DFT results

Compound & Case & Method & Remark & Result \\
\hline
F-decorated V_O near the interface of SiO$_{2}$ on Si$_{0.75}$Ge$_{0.25}$(001) strained to match Si & distance from interface 1 into the amorphous SiO$_{2}$: 5.6 Å & HISS & one site in one model; not checked against measurements & passivation energy ΔE$_{pass}$ w.r.t. molecular F$_{2}$ at E$_{F}$ − E$_{VBM}$ = E$_{g}$/2 in Si$_{0.75}$Ge$_{0.25}$ (< 0 if exothermic) -4.35 eV; HF-based passivation reaction energy with 1/2 H$_{2}$ by-product (negative if exothermic), Fermi energy at mid-gap of Si$_{0.75}$Ge$_{0.25}$ -1.31 eV \\
O vacancy with added F near the interface of SiO2 on the polar faces of 4H-SiC (model 3) & d = 0.8 Å into a-SiO$_{2}$ from interface 1, 4H-SiC(0001) Si face / a-SiO$_{2}$ & HISS & one site in one model; the passivant doesn't stay bonded at the defect; not checked against measurements & ΔE$_{r}$ for passivation at E$_{F}$ = (E$_{c}$ + E$_{v}$)/2 of 4H-SiC (atoms exchanged with F$_{2}$ molecules, negative = exothermic) -3.93 eV; passivation reaction energy (negative if exothermic) from HF, releasing 1/2 H$_{2}$, Fermi level at mid-gap of 4H-SiC -0.89 eV \\
Si dangling bond (backed by two Si and one O) with added F near the interface of HfO2/SiO2 on Si(001) (model 2) & interface 1 (SiO$_{2}$ on the upper Si(001) face), 0.6 Å into the Si & r2SCAN & one site in one model; the site was built around H, so may be tight; a lower structure may be missing; not checked against measurements & passivation energy E$_{pass}$ vs. molecular F$_{2}$ (E$_{F}$ = E$_{v}$ + E$_{g}$/2 of Si, exothermic if negative) -5.49 eV; passivation energy with HF, releasing 1/2 H$_{2}$ (negative if exothermic, Fermi level at Si midgap) -2.68 eV \\